As1 Si1 Ta1 in P4/nmm (r2SCAN structure) was studied in r²SCAN + Boltzmann transport with a constant mean free path (remark: not checked against measurements), where its Δρ_⊥/ρ_0 (orbital, averaged over three axes, Bλ = 100 T·nm) equals 4.5 %, its Δρ_⊥/ρ_0 (orbital, averaged over three axes, Bλ = 1000 T·nm) equals 110 %, its longitudinal orbital MR ratio [ρ(B) − ρ(0)]/ρ(0) at Bℓ = 100 T nm, three-axis mean equals 2.0 % and its longitudinal orbital MR ratio [ρ(B) − ρ(0)]/ρ(0) at Bℓ = 1000 T nm, three-axis mean equals 28 %.

Au3 Sr7 in P63mc (r2SCAN structure) was studied in LAK + Boltzmann transport with a constant mean free path (remark: not checked against measurements), where its Δρ_⊥/ρ_0 (orbital, averaged over three axes, Bλ = 100 T·nm) equals 4.7 %, its Δρ_⊥/ρ_0 (orbital, averaged over three axes, Bλ = 1000 T·nm) equals 86 %, its longitudinal orbital MR ratio [ρ(B) − ρ(0)]/ρ(0) at Bℓ = 100 T nm, three-axis mean equals 1.6 % and its longitudinal orbital MR ratio [ρ(B) − ρ(0)]/ρ(0) at Bℓ = 1000 T nm, three-axis mean equals 21 %.

Within PBEsol + Boltzmann transport with a constant mean free path, B4 Cr1 in Pnnm (r2SCAN structure, axes c < a < b) (remark: not checked against measurements) is found to have a Δρ_⊥/ρ_0 (orbital, averaged over three axes, Bλ = 100 T·nm) of 1.8 %, a Δρ_⊥/ρ_0 (orbital, averaged over three axes, Bλ = 1000 T·nm) of 65 %, a longitudinal orbital MR ratio [ρ(B) − ρ(0)]/ρ(0) at Bℓ = 100 T nm, three-axis mean of 0.94 % and a longitudinal orbital MR ratio [ρ(B) − ρ(0)]/ρ(0) at Bℓ = 1000 T nm, three-axis mean of 19 %.

Within r²SCAN + Boltzmann transport with a constant mean free path, A15 Mo3Ga (r2SCAN structure) (remark: not checked against measurements) is found to have a Δρ_⊥/ρ_0 (orbital, averaged over three axes, Bλ = 100 T·nm) of 1.5 %, a Δρ_⊥/ρ_0 (orbital, averaged over three axes, Bλ = 1000 T·nm) of 33 %, a longitudinal orbital MR ratio [ρ(B) − ρ(0)]/ρ(0) at Bℓ = 100 T nm, three-axis mean of 0.24 % and a longitudinal orbital MR ratio [ρ(B) − ρ(0)]/ρ(0) at Bℓ = 1000 T nm, three-axis mean of 2.9 %.

YPt2 in Fd-3m (r2SCAN structure) was studied in r²SCAN+SOC + Boltzmann transport with a constant mean free path (remark: not checked against measurements), where its Δρ_⊥/ρ_0 (orbital, averaged over three axes, Bλ = 100 T·nm) equals 1.5 %, its Δρ_⊥/ρ_0 (orbital, averaged over three axes, Bλ = 1000 T·nm) equals 57 %, its longitudinal orbital MR ratio [ρ(B) − ρ(0)]/ρ(0) at Bℓ = 100 T nm, three-axis mean equals 0.29 % and its longitudinal orbital MR ratio [ρ(B) − ρ(0)]/ρ(0) at Bℓ = 1000 T nm, three-axis mean equals 7.9 %.

Within PBEsol + Boltzmann transport with a constant mean free path, Al3 Ge2 Ni1 Y3 in P-62m (r2SCAN structure) (remark: not checked against measurements) is found to have a Δρ_⊥/ρ_0 (orbital, averaged over three axes, Bλ = 100 T·nm) of 2.2 %, a Δρ_⊥/ρ_0 (orbital, averaged over three axes, Bλ = 1000 T·nm) of 51 %, a longitudinal orbital MR ratio [ρ(B) − ρ(0)]/ρ(0) at Bℓ = 100 T nm, three-axis mean of 1.0 % and a longitudinal orbital MR ratio [ρ(B) − ρ(0)]/ρ(0) at Bℓ = 1000 T nm, three-axis mean of 15 %.

Within r²SCAN+SOC + Boltzmann transport with a constant mean free path, Cl1 Zr1 in R-3m (r2SCAN structure) (remark: not checked against measurements; without dispersion, so weakly bound layers or chains may lie too far apart; the lattice has imaginary phonons at 295 K in one or more functionals) is found to have a Δρ_⊥/ρ_0 (orbital, averaged over three axes, Bλ = 100 T·nm) of 1.4 %, a Δρ_⊥/ρ_0 (orbital, averaged over three axes, Bλ = 1000 T·nm) of 75 %, a longitudinal orbital MR ratio [ρ(B) − ρ(0)]/ρ(0) at Bℓ = 100 T nm, three-axis mean of 0.32 % and a longitudinal orbital MR ratio [ρ(B) − ρ(0)]/ρ(0) at Bℓ = 1000 T nm, three-axis mean of 2.4 %.

As1 La5 Pb3 in P63/mcm (r2SCAN structure) was studied in r²SCAN + Boltzmann transport with a constant mean free path (remark: not checked against measurements; its Fermi surface is small, so slight doping could change this greatly), where its Δρ_⊥/ρ_0 (orbital, averaged over three axes, Bλ = 100 T·nm) equals 8.6 %, its Δρ_⊥/ρ_0 (orbital, averaged over three axes, Bλ = 1000 T·nm) equals 270 %, its longitudinal orbital MR ratio [ρ(B) − ρ(0)]/ρ(0) at Bℓ = 100 T nm, three-axis mean equals 2.5 % and its longitudinal orbital MR ratio [ρ(B) − ρ(0)]/ρ(0) at Bℓ = 1000 T nm, three-axis mean equals 19 %.